RuRh₂Pt (P4mm) by PBEsol → elastic constant C13 211.7 GPa, elastic constant C33 468.8 GPa, elastic constant C44 193.2 GPa, Poisson's ratio (Hill average) 0.263, longitudinal speed of sound in a polycrystal 5.936 km/s, transverse speed of sound in a polycrystal 3.367 km/s
Mg₂Hf₂ZnCd₃ (Fmmm) by PET-OMat-S (machine-learned potential) → energy of formation -0.04 eV/atom
Ti5Ru6Zn (Immm), neutral Zn-on-Ti antisite (site 1 of 3), 24-atom cell by HSE06 → density of states within about 0.4 eV of the Fermi level 0.397 states/eV per atom
YCuBi2 (P4/nmm), (100) surface, 9.0 Å film by r²SCAN+D3(BJ) → density of states within about 0.2 eV of the Fermi level 0.441 states/eV per atom
ZnAlPS(112̄0) surface (R3m), t_film = 9.6 Å by LDA → electron affinity 4.25 eV
CdHg₂Zn₂Te₅(100) surface (I4̄m2), t_film = 8.9 Å by HISS → electron affinity 3.75 eV
MgS (F-43m) by vdW-DF-C09 → computed widest gap near the Fermi level 3.532 eV, computed gap between filled and empty levels 3.532 eV
Au₃Ag₂Zn₂(001) surface (C2/m), t_film = 12.6 Å by r²SCAN → work function 4.79 eV
Ni2B (I4/mcm), Cl substituting for B, 1 in 8 by MS-B86bl (remark: doubtful: it includes the strain energy of another functional's geometry) → substitution energy 4.90 eV
KYRuH₆ (F4̄3m), neutral Y_Ru center, simulation box of 72 atoms by PBEsol (remark: doubtful) → computed widest gap near the Fermi level 1.349 eV
SrCr₂As₂ (I4/mmm), neutral V_Sr center, supercell size: 25 atoms, reference: pure elements by PET-OMat-S (machine-learned potential) (remark: not the ground state) → defect formation energy 2.33 eV
V3Ru2Fe2, (0001) film, about 12 Å thick (on the ordered crystal's own axes), with Co for the outermost Fe by PBEsol → mean distance to the nearest neighbour 2.355 Å, height between the outermost atoms 10.14 Å, distance from a replaced site to the nearest atom of the rest of the film 2.112 Å
La₂Ni₃Si₂(110) surface (C2/m), t_film = 10.4 Å by LDA (remark: doubtful: it includes the strain energy of another functional's geometry) → surface energy 1.63 J/m2
MnAl(101) surface (I4₁/amd), t_film = 6.6 Å by r²SCAN → net moment 1.66 μB/atom
Mn3TeO8 (C2/m), N substituting for O (site 1 of 3), 4.17% N by r²SCAN (remark: not the ground state) → density of states within about 0.4 eV of the Fermi level 0.143 states/eV per atom, spin polarisation near the Fermi level 95.70 %, net spin moment of the cell 32 μB, largest spin moment on one atom 3.357 μB
TaW₈ (I4/mmm) by r²SCAN → volume 16.2 Å³/atom
Ni (Fm-3m), W substituting for Ni, 1 in 27 by r²SCAN (remark: doubtful: it includes the strain energy of another functional's geometry) → substitution energy 0.26 eV
Ge₃Se₂Te (P3m1), S_Se center (site 2 of 2), 1 out of 8 by r²SCAN+rVV10 → substitution energy -0.07 eV
Mg₂ZnV₂O₈ (C2/m) by HISS → longitudinal speed of sound in a polycrystal 7.401 km/s, transverse speed of sound in a polycrystal 4.073 km/s, elastic Debye temperature 610.0 K
SrCaSi₄(100) surface (I4̄m2), t_film = 8.6 Å by PBEsol → surface energy 0.88 J/m2
CaMgSi2P4 (I-4), (100) surface, 12.6 Å film by TASK → electron affinity 4.14 eV
Sb2ScAlO6 (R3m) by r²SCAN → shear modulus (Hill average) 44.64 GPa, Young's modulus (Hill average) 116.8 GPa, elastic constant C11 217.3 GPa, elastic constant C12 100.8 GPa, elastic constant C13 38.64 GPa, elastic constant C33 154.9 GPa
HfNiSi₃ (Cmmm) by r²SCAN+rVV10+SOC → volume 14.6 Å³/atom
Fe13Ge3 (Pm-3m), Co substituting for Ge, 1 in 6 by r²SCAN → lattice constant a 5.762 Å, mean distance from the doped site to its 8 nearest neighbours 2.455 Å, change in volume per atom -0.394 %